{"compound": "a-SiO2 (4.1 OH/nm²)", "system": "reaction [C6H14Si]H* + RuO4 → [C6H14Si]ORuO2(OH)* at a full inhibitor layer of butyl(dimethylamino)dimethylsilane (bound by SiMe2(nBu)(NMe2) + H* → SiC6H15* + C2H7N; 2.1 per nm²), surface cell area 1.45 nm²", "method": "rev-vdW-DF2//r2SCAN+rVV10", "remark": "not checked against measurements; one patch of a glass that a learned potential made; the slab has a lower form", "transition-state level, with the zero of energy at the separated reactants [eV]": 0.51, "ETS − EIS, with the adsorbed state as initial state (IS) [eV]": 1.01, "final-state energy with products adsorbed, relative to reactants at infinite separation [eV]": -0.90}
{"compound": "amorphous InGaZnO4 (cooled at 270 K/ps)", "system": "O atom (bonded to 1 Ga and 3 Zn; 2.96 Å from the defect) at interstitial H (charge -1; as H on metal; nearest metals Zn at 1.6 Å, Ga at 2.4 Å, Ga at 2.6 Å, Zn at 3.3 Å and Zn at 3.4 Å)", "method": "r²SCAN", "remark": "not checked against measurements; a learned potential made the glass; usually not the lowest form at this charge; includes a lasting rearrangement of the glass; without the cell's charged background, about 0.2 eV higher per unit of positive charge; with the core hole its sign may differ", "initial-state ΔBE(O 1s) vs. the O mean in the defect-free film [eV]": -0.01, "initial-state contribution to the O 1s binding energy shift, referenced to the same atom with no defect present [eV]": -0.24}
{"compound": "excess Cu atom in non-crystalline Ni50Ta50", "system": "starting positions at the largest voids, after relaxation, mean over sites", "method": "r²SCAN", "remark": "not checked against measurements; a learned potential made the glass; other atoms move most in some hops", "solution energy at the saddle point of the lowest-barrier hop, relative to bulk Cu [eV]": 2.30}
{"compound": "hydrogen-occupied oxygen vacancy (one H) in a-In-Ga-Zn-O, metal atomic ratio In:Ga:Zn = 10:1:1", "system": "averaged over 5 sites surrounded by 3 In", "method": "HSE06", "remark": "a learned potential made the glass; not checked against measurements; in r2SCAN it would probably ionise first at some sites", "lowest elementary-step barrier for H leaving a metal to become a hydroxyl, charge +1 [eV]": 1.04, "lowest Em for one H jump from metal to metal, charge +1 [eV]": 1.83}
{"compound": "amorphous In-Ga-Zn-O (In:Ga:Zn = 1:2:1)", "system": "O atom (bonded to 1 In, 2 Ga and 1 Zn; 3.57 Å from the defect) at an O vacancy (charge +2; the missing O was bonded to 3 Ga; nearest metals Ga at 2.0 Å, Ga at 2.1 Å, Ga at 2.2 Å, Zn at 2.7 Å and Zn at 3.1 Å)", "method": "HSE06 on r2SCAN geometries", "remark": "such values missed their lab check; a learned potential made the glass; the sign means little, as η is near 1", "C_Q (e²qQ/h) of ¹⁷O [MHz]": -1.70}
{"compound": "the reaction TaBr5* + Si* → TaBr4* + SiBr* on Si-terminated TaSi2(10-12)", "method": "optB88-vdW//rev-vdW-DF2", "remark": "the same calculation in rev-vdW-DF2 missed its lab check; the barrier may be far too high, as the path may not begin at the reactant's lowest pose", "activation energy Ea (reference: reactants adsorbed separately) [eV]": 1.05}
{"compound": "gaseous NiCl2(NHMe2)⁺", "system": "quartet, in loosely held pieces, cation of: dichloro(dimethylamine)nickel", "method": "PBE0-D3(BJ)//ωB97X-D3(BJ)", "remark": "a ground state's spin is unsure", "ΔE_elec (doublet − quartet) [eV]": -0.06}
{"compound": "CaCu4In", "space_group": "F-43m", "method": "r2SCAN+SOC + Boltzmann transport", "remark": "the same calculation in r2SCAN missed its lab check", "resistivity due to electron-phonon scattering at 295 K [uOhm cm]": 14.5, "resistivity due to electron-phonon scattering at 373 K [uOhm cm]": 18.5, "resistivity due to electron-phonon scattering at 673 K [uOhm cm]": 33.7}
{"compound": "bare W(110) surface relative to amorphous HfO2 with 6.7 OH nm⁻²", "system": "initial uptake of tetrakis(dimethylamido)hafnium after the inhibitor N,N-dimethylaniline (100 Pa; a layer with a one-molecule gap in each cell wherever it stays), precursor pressure at the surface 10 Pa", "method": "transition-state theory on optB88-vdW//r2SCAN+rVV10 (no better than guessing on published processes)", "remark": "r2SCAN+rVV10 missed its lab check on sticking probabilities; first steps on ideal surfaces, not a film's selectivity; one patch of a glass that a learned potential made; this approach missed its lab check on selectivity; uptake on W(110) is rough", "decadic logarithm of the uptake rate ratio r(W(110))/r(HfO2) at 150 °C": -5.3, "decadic logarithm of the uptake rate ratio r(W(110))/r(HfO2) at 250 °C": -6.4, "decadic logarithm of the uptake rate ratio r(W(110))/r(HfO2) at 350 °C": -7.0}
{"compound": "W", "space_group": "Im-3m, #229", "system": "freestanding 1.79-nm-thick (110)-oriented thin film, conduction along [1-1-1] at 300 K, 8 atomic planes thick", "method": "r²SCAN", "remark": "not checked against measurements", "ballistic Landauer conductance per width [G₀/nm]": 23.5, "G_ballistic/A [×10¹⁵ S/m²]": 1.01, "bulk-normalized ballistic conductance per area": 1.22, "bulk-normalized conductivity (CRTA, same τ as bulk)": 0.988}
{"compound": "amorphous indium gallium oxide with an atomic In:Ga ratio of 3:1", "system": "In atom (bonded to 6 O at 2.10 to 2.50 Å), undefected host, quenched structure no. 3", "method": "r2SCAN with semicore states", "remark": "such values missed their lab check, which had only other elements; a learned potential made the glass", "C_Q (e²qQ/h) of ¹¹⁵In [MHz]": -191}
{"compound": "(21-33) twin boundary in titanium with the hexagonal close-packed structure", "method": "PBEsol", "remark": "not checked against measurements; a lower structure may exist; may depend on the cell's size; the boundary is a wide layer", "work of separation [J m⁻²]": 3.86}
{"compound": "gas-phase reaction SiCl2(NHMe2) → SiCl2 + HNMe2", "method": "PBE0-D3(BJ)", "remark": "not checked against measurements", "BDE at 298 K [kJ mol⁻¹]": 122.8, "entropy of reaction, ΔS_rxn (T = 298 K, P = 1 bar) [J/(mol K)]": 170}
{"compound": "amorphous gallium zinc oxide with an atomic Ga:Zn ratio of 1:5", "system": "Zn atom (bonded to 4 O at 1.90 to 2.01 Å) (the lower in coupling of 2 such), undefected host, quenched structure no. 2", "method": "r2SCAN with semicore states", "remark": "such values missed their lab check; a learned potential made the glass", "⁶⁷Zn C_Q [MHz]": -18.6}
{"compound": "amorphous indium zinc oxide with an atomic In:Zn ratio of 1:5", "system": "Zn atom (bonded to 4 O; 3.86 Å from the defect) at an O vacancy holding one H (charge -1; as H on metal; the missing O was bonded to 1 In and 3 Zn; nearest metals Zn at 1.8 Å, Zn at 2.2 Å, In at 2.3 Å, Zn at 2.5 Å and Zn at 3.1 Å)", "method": "HSE06 on r2SCAN geometries", "remark": "such values missed their lab check; a learned potential made the glass; it may ionize in a larger cell; metals trap two of the electrons, and in HSE06 such forms are almost never as stable as charge +1", "⁶⁷Zn C_Q [MHz]": -23.1}
{"compound": "intermediate in the aqueous cleavage of the Si-O bond of Si(OH)3-OSi(OH)3 (a cluster model of SiO2) by water (helped by H2PO4⁻)", "system": "3 further explicit waters, etchant at 1 mol/L, associative path; at this point: adduct", "method": "ωB97M-V/SMD//B3LYP-D4", "Wiberg bond index of the Si–O bond to the leaving group": 0.48, "intrinsic atomic orbital (IAO) charge on the Si center [e]": 1.87, "leaving-oxygen IAO charge [e]": -1.00}
{"compound": "cubic GaAs", "system": "hydrogen interstitial, charge state +1", "method": "PBEsol", "remark": "from a small supercell, whose images affect the defect strongly", "nearest-neighbor H–As distance [angstrom]": 1.56, "nearest-neighbor H–Ga distance [angstrom]": 1.86, "hydrogen–gallium separation for the 2nd through 4th closest neighboring gallium atoms [angstrom]": 3.17, "hydrogen–arsenic separation for the 2nd through 4th closest neighboring arsenic atoms [angstrom]": 3.23}
{"compound": "Si(111) with one H on each top Si atom", "system": "etch step (*Si)SiH2(OH) + HF(g) + H2O(g) → *SiH + H2O(g) + SiH2F(OH)(g) (HF breaking the last Si-Si back bond, with H2O as the proton's relay), 1.15 nm² supercell", "method": "HSE06-D3(BJ)//r2SCAN+rVV10", "remark": "not checked against measurements", "total binding energy of the two co-adsorbed molecules before reaction (negative if bound) [eV]": -0.90, "reaction energy from the separated reactants to the separated products [eV]": -1.01, "reaction energy before product desorption, relative to the separated reactants [eV]": -1.48, "combined desorption energy of the two gas-phase products [eV]": 0.47}
{"compound": "Al0.25Ga0.75N with Si3N4 films on its polar faces", "system": "N atom (bonded to 3 Si at 1.73 to 1.86 Å; 3.0 Å from the defect's centre; 3.9 Å into the amorphous Si3N4 from the interface at the N face (000-1) of Al0.25Ga0.75N) at an N vacancy (charge +2; spin moment 1 μB; 1.8 Å into the amorphous Si3N4 from the interface at the N face (000-1) of Al0.25Ga0.75N) in a stack", "method": "PBEsol ΔSCF on HSE06 geometries", "remark": "atoms' shifts narrowly missed their lab check; one small model of the interface; the mean of any spin-split line; includes this model's interface dipole", "N 1s CLS vs. the mean BE in the defect-free Al0.25Ga0.75N interior [eV]": 1.14}
{"compound": "the aqueous cleavage of the Si-O bond of Si(OSiH3)F2-OSiH3 (a cluster model of SiO2) by HF with H3O⁺", "system": "3 further explicit waters, etchant at 1 mol/L, its parts already together, associative path", "method": "LC-ωPBE-D3(BJ)/SMD//B3LYP-D4", "remark": "this method missed its lab check", "Gibbs free energy of the product complex relative to the separated reactants at 25 °C [kJ mol⁻¹]": 40.2}
{"compound": "bcc Mo Σ11 (332)[1-10] symmetric tilt grain boundary containing Zn", "system": "solute replacing Mo at 2.5 Å from the GB plane, coverage of 1 atom per 0.93 nm²", "method": "r²SCAN", "remark": "this method missed its lab check", "E_seg vs. substitutional solute in bulk Mo (E_seg < 0: segregation favored) [eV]": -0.25}
{"compound": "bare amorphous HfO2 surface", "system": "etch step NF3(g) → 2 F (each on 1 Hf) + NF (on 1 O) (NF3 breaking its N-F bond), 1.19 nm² supercell", "method": "RPBE//r2SCAN+rVV10", "remark": "not checked against measurements; one patch of a glass that a learned potential made", "adsorption energy of the unreacted molecule (negative = exothermic) [eV]": 0.15, "ΔE from the separated reactants to the product [eV]": -4.00}
{"compound": "bare RuAl(110)", "system": "W atom (bonded to 5 Cl, and to Al of the surface) of intact adsorbed WCl5, coverage 1.00 per nm²", "method": "r2SCAN ΔSCF on r2SCAN+rVV10 geometries", "remark": "not checked against measurements; at best metastable, as a reacted form is lower; about the mean of a spin-split line; may include a change of magnetic state; less sure for a transition metal in a compound", "ΔEB(W 4f7/2) relative to W bound to 6 F in WF6(g), with the adsorbate-free work function φ added to the Fermi-referenced EB [eV]": -8.82, "screening contribution to the W 4f7/2 binding energy shift with respect to W bound to 6 F in gaseous WF6, with the work function of the adsorbate-free surface added [eV]": -4.29}
{"compound": "amorphous In-Ga-Zn-O (In:Ga:Zn = 1:3:2)", "system": "Ga atom (neighbours O at 1.78, 1.84, 1.84 and 1.95 Å; nearest metal Zn at 2.95 Å; 4.88 Å from the defect) at an O vacancy (charge +1; the missing O was bonded to 1 In and 2 Ga; nearest metals Ga at 1.8 Å, Ga at 1.9 Å, In at 2.7 Å, Zn at 3.4 Å and In at 3.5 Å)", "method": "r²SCAN", "remark": "not checked against measurements; a learned potential made the glass; this method's Ga and In couplings were 30 to 70% too small in two measured radicals; the isotropic part lacks core polarization; this form is never the stable one in HSE06", "A_iso(⁶⁹Ga) [MHz]": 24.8, "⁶⁹Ga hyperfine tensor principal component with the smallest absolute value [MHz]": 21.6, "⁶⁹Ga hyperfine principal value (intermediate in magnitude) [MHz]": 22.3, "⁶⁹Ga hyperfine coupling Azz (largest-magnitude principal value) [MHz]": 30.4}